Ni2ZrTiO6 (space group R3) by LDA -> net magnetic moment 0.4 μB per atom